Simulation summary

With SevenNet-0 (machine-learned potential), we obtain for monoclinic ordered Ba0.5Sr0.5Si2 (P2/m, No. 10) (remark: without LO-TO splitting) a highest phonon wavenumber at q = 0 (without LO–TO splitting) of 298 cm^-1.

With GGA-PBEsol, we obtain for orthorhombic Co4Ge4Nb3 (Immm, No. 71) (remark: without LO-TO splitting) a highest phonon wavenumber at q = 0 (without LO–TO splitting) of 333 cm^-1.

Calculations on triclinic C8H6O4 (P-1, No. 2) (at 2 GPa) with HSE06+D3(BJ) (remark: without LO-TO splitting) yield a highest phonon wavenumber at q = 0 (without LO–TO splitting) of 3298 cm^-1.

Calculations on KAgCl3 (R-3c) with PET-OMat-S (machine-learned potential) (remark: without LO-TO splitting) yield a highest phonon wavenumber at q = 0 (without LO–TO splitting) of 241 cm^-1.